Simulation summary

B2 RuAl, Mo incorporated on the Ru sublattice (Mo_Ru), 1-in-16 replacement | HSE06 | substitutional energy: 0.78 eV
Pt4SSe6Te (Cm, monoclinic) | TM (remark: doubtful) | average DOS within approximately ±0.4 eV of the Fermi level: 0.235 states/eV per atom
C15 LuRh2 (Fd-3m, cubic), Ru incorporated on the Rh sublattice (Ru_Rh), 1-in-16 replacement | HSE06 (remark: doubtful: it includes the strain energy of another functional's geometry) | substitutional energy: 0.78 eV
MgSc2Au4In (R-3m, rhombohedral), neutral In-on-Au antisite (In_Au) (next to 6 Au, 1 In, 3 Mg and 4 Sc), 32-site supercell, all Δμ = 0 relative to the elemental phases | rev-vdW-DF2 (remark: doubtful: it includes the strain energy of another functional's geometry) | defect formation enthalpy ΔH_f: 0.90 eV
TiPt2CuAl2 (P2/m, monoclinic), neutral Al vacancy (V_Al) (next to 2 Al, 2 Cu, 4 Pt and 2 Ti), 36-atom simulation cell | HSE06 | average DOS within approximately ±0.4 eV of the Fermi level: 0.378 states/eV per atom
CoPd3Si4 (Pm), Bi substituting for Si (site 4 of 4), 1 in 16 | PBEsol | substitutional energy: 2.25 eV
V6IrAu (Pm-3, cubic), neutral Ir-on-Au antisite (Ir_Au), 32-atom simulation cell | r²SCAN | mean outward displacement of first-shell atoms from the defect site: -0.043 Å | maximum host-atom displacement Δr_max: 0.043 Å
SrIrIn4 (Pmma, orthorhombic), Pb incorporated on the In sublattice (Pb_In) (next to 2 Ir), 1-in-16 replacement | optB88-vdW (remark: doubtful: it includes the strain energy of another functional's geometry) | substitutional energy: 0.82 eV
KNaGdTaO5 (P4/nmm, tetragonal), (100)-oriented surface, d_slab = 8.5 Å | MACE-MPA-0 (machine-learned potential) | surface formation energy: 0.71 J m⁻²
BaRu2Ge2 (Fddd, orthorhombic), (100)-oriented surface, d_slab = 11.0 Å | HSE06 (remark: doubtful: it includes the strain energy of another functional's geometry) | surface formation energy: 1.39 J m⁻²
Zr3In2Ga (P4/mmm, tetragonal) | HISS | average DOS within approximately ±0.4 eV of the Fermi level: 0.482 states/eV per atom
Rb2MgCl2Br2 (I4/mmm), (100) surface, 10.0 Å film | vdW-DF-cx | ionisation energy: 5.40 eV